Calculated properties

r2SCAN+rVV10 predicts that the reaction Hf(NEtMe)4 → C12H31HfN4* + H* (by C-H scission; Hf(NEtMe)4 = tetrakis(ethylmethylamido)hafnium) on Cu (111), bare (A = 1.48 nm² per cell) has a net Bader charge of the reacting C atom at the TS of 0.56 e and a net Bader charge of the reacting H atom at the TS of -0.22 e.

r2SCAN+rVV10 gives the reaction Ru(tmm)(CO)3 → Ru(tmm)(CO)2* + CO* (Ru(tmm)(CO)3 = tricarbonyl(trimethylenemethane)ruthenium) at a full inhibitor layer of acetylacetone (enol) (bound by Hacac → C5H7O2* + ½ H2; 2.5 per nm²), less one molecule per cell, on Ru (0001), bare (A = 1.57 nm² per cell) a net Bader charge of the reacting C atom at the TS of 0.54 e.

r2SCAN+rVV10 predicts that the reaction CF3C2H4SH → C3H4F3S* + H* (by C-H scission) on Mo (110), bare (A = 1.12 nm² per cell) has a net Bader charge of the reacting C atom at the TS of -0.14 e and a net Bader charge of the reacting H atom at the TS of -0.17 e.

r2SCAN+rVV10 predicts that the reaction HfCp(NMe2)3 → C11H22HfN3* + H* (by C-H scission; HfCp(NMe2)3 = (cyclopentadienyl)tris(dimethylamido)hafnium) at a full inhibitor layer of aniline (bound by aniline → C6H6N* + ½ H2; 2.0 per nm²), less one molecule per cell, on W (110), bare (A = 1.48 nm² per cell) (remark: an unconfirmed saddle) has a net Bader charge of the reacting C atom at the TS of -0.54 e and a net Bader charge of the reacting H atom at the TS of -0.20 e.

r2SCAN+rVV10 predicts that the reaction Et2S → C2H5S* + C2H5* (Et2S = diethyl sulfide) on bare TiN(100) (1.16 nm² cell) has a net Bader charge of the reacting C atom at the TS of -0.10 e and a net Bader charge of the reacting S atom at the TS of -0.41 e.

r2SCAN+rVV10 gives the reaction C-H* + RuO4 → C-(RuO4·H)* at a full inhibitor layer of HCOOH (bound by HCOOH + OH* → CHO2* + H2O; 1.4 per nm²), less one molecule per cell, on methylated amorphous SiO2 with 2.8 Si-CH3/nm² and 1.4 OH/nm² (model of SiOCH) (A = 1.45 nm² per cell) (remark: one patch of a glass that a learned potential made; the slab may have a lower form) a net Bader charge of the reacting C atom at the TS of -0.86 e and a net Bader charge of the reacting H atom at the TS of 0.45 e.

r2SCAN+rVV10 predicts that the etch step (*C)3SiF + HF(g) → (*C)2SiF2 + *CH (HF breaking the Si-C back bond) on hydrogen-terminated 4H-SiC(0001) with one Si-H bond per top-layer Si atom (simulation cell of 0.98 nm²) (remark: on the hexagonally stacked one of this polytype's two terraces; charges from the smooth valence density) has a net Bader charge on the C atom involved in the reaction at the transition state of -2.60 e, a net Bader charge on the Si atom involved in the reaction at the transition state of 2.90 e, a net Bader charge on the F atom involved in the reaction at the transition state of -0.79 e and a net Bader charge on the H atom involved in the reaction at the transition state of 0.56 e.